Simulation summary

| Formula | System | Theory | Remark | Result |
|---|---|---|---|---|
| freestanding (001)-oriented Hf0.5Zr0.5O2 thin film 6 cation layers thick, cut from the ferroelectric orthorhombic Pca2_1 phase | polar axis c, Hf and Zr in alternate planes, with 1 × (O²⁻ added on the positive face and O²⁻ taken off on the negative face) per 26 Å² cell, faces named by its polarization as cut | r2SCAN+rVV10 | not checked against measurements; the film left that phase as it relaxed, and what it became depends on the search; the k-mesh can miss a band edge | ionization energy (IE) of the surface toward which the polarization points 7.33 eV; E_vac − E_VBM at the negative polar surface 7.33 eV; P+ surface electron affinity 3.22 eV; electron affinity (negative polarization face) 3.22 eV; theoretical E_g (counting any surface states) 4.1 eV |
| free-standing (100) slab of nonpolar orthorhombic (Pbcn) ZrO2 with 6 cation layers | indices based on a 5.0 × 5.6 × 5.2 Å unit cell, +3% in-plane biaxial strain, no adsorbates | r2SCAN+rVV10 | the same calculation in HSE06 missed its lab check; the Pbcn crystal isn't quite a minimum; the k-mesh can miss a band edge | bulk-referenced ionization potential (average of the two surfaces) 7.90 eV |
| freestanding HfO2 membrane with (101) faces and 5 cation layers, derived from the tetragonal P42/nmc polymorph | 1 adsorbed HCl per face per 45 Å² surface unit cell, indices based on a 3.6 × 3.6 × 5.2 Å unit cell | one-shot HSE06 on r2SCAN+rVV10 orbitals and geometries | not checked against measurements; sensitive to the arrangement of H; the k-mesh can miss a band edge | energy from the valence band maximum to the vacuum level (average of both surfaces) 8.37 eV; electron affinity referenced to the mean vacuum level of the two surfaces 2.41 eV; theoretical E_g (counting any surface states) 6.0 eV |